Calculated properties

r2SCAN run on Rb2ZrCl4Br2 (space group C2/m) finished: formation energy = -2.19 eV/atom
r2SCAN run on SrCaAuZn (space group Amm2) finished: formation energy = -0.54 eV/atom
PBEsol run on Al3InS4 (space group Pm) finished: formation energy = -0.74 eV/atom
PET-MAD-S 1.6 (machine-learned potential) run on FrRbK2BrCl3 (space group Pm) finished: formation energy = -2.16 eV/atom
PBEsol run on W5Cr (space group C2/m) finished: formation energy = 0.05 eV/atom
HSE06 run on Fe4Ir4Mn4AlGa3 (space group P-43m) (remark: doubtful) finished: formation energy = -0.39 eV/atom
r2SCAN+rVV10 run on RhMnSe4 (space group P2/m) finished: formation energy = -0.56 eV/atom
SevenNet-0 (machine-learned potential) run on Cs3K3TeS2Se3 (space group R3) finished: formation energy = -0.98 eV/atom
MACE-MPA-0 (machine-learned potential) run on Pt3Cu2 (space group P4/m) finished: formation energy = -0.11 eV/atom
SevenNet-0 (machine-learned potential) run on La3Rh2In2Ga (space group Amm2) finished: formation energy = -0.70 eV/atom
HSE06 run on Ta3TiVC5 (space group I4mm) (remark: doubtful: it includes the strain energy of another functional's geometry) finished: formation energy = -0.76 eV/atom
r2SCAN run on NbVMo2F12 (space group I4/mmm) (remark: not the ground state) finished: formation energy = -2.86 eV/atom
MACE-MPA-0+D3(BJ) (machine-learned potential) run on CdGa2GeN4 (space group I-42m) finished: formation energy = -0.33 eV/atom
MACE-MPA-0 (machine-learned potential) run on GeSi2N4 (space group Pm) finished: formation energy = -0.81 eV/atom
r2SCAN run on Zr8Ga3Co (space group P422) finished: formation energy = -0.41 eV/atom
PBEsol run on Ba2ZnNAs (space group P21/m) finished: formation energy = -0.81 eV/atom
rVV10 run on Li2PdBr6 (space group P-31m), 2D form, 1L finished: formation energy = -1.05 eV/atom
r2SCAN run on Ga3Al2P4Sb (space group R3m) finished: formation energy = -0.50 eV/atom
PBEsol run on BaCdAsF (space group P4/nmm) finished: formation energy = -1.86 eV/atom
HSE06 run on SnMoSe4 (space group Cm), 2D form, 1L (remark: doubtful: it includes the strain energy of another functional's geometry) finished: formation energy = -0.24 eV/atom
TPSS run on Al2BP2As (space group P3m1) (remark: doubtful: it includes the strain energy of another functional's geometry) finished: formation energy = -0.31 eV/atom
LDA run on Cu3Ge (space group I4/mmm) (remark: doubtful: it includes the strain energy of another functional's geometry) finished: formation energy = 0.00 eV/atom
HSE06 run on SrAl2S4 (space group I422) finished: formation energy = -1.59 eV/atom
r2SCAN run on BaPd2Al5 (space group Immm) finished: formation energy = -0.64 eV/atom